- a regular Si-Si bond with added 2 F near the interface of Si4O5N2 on Si(001), 0.1 Å into the amorphous Si4O5N2 from interface 2: HSE06 (remark: one site in one model; shallow levels aren't counted) stable charge q for E$_{V}$ ≤ E$_{F}$ ≤ E$_{C}$ of Si 0.00 e
- a Si vacancy near the interface of HfSiO4 on Si(001), 3.1 Å into the Si from interface 1, the upper (001) face of Si against HfSiO4, at a site bonded to 4 Si: r²SCAN (remark: one site in one model; shallow levels aren't counted; includes a wider rearrangement of the stack; the defect moves or rebonds away from this site) stable charge q for E$_{V}$ ≤ E$_{F}$ ≤ E$_{C}$ of Si 0.00 e
- an O dangling bond (backed by one Si) with added OH near the interface of SiO2 on Si(001) (model 2), 3.8 Å into the amorphous SiO2 from interface 2: HISS (remark: one site in one model; shallow levels aren't counted; a lower structure may be missing) stable charge q for E$_{V}$ ≤ E$_{F}$ ≤ E$_{C}$ of Si 0.00 e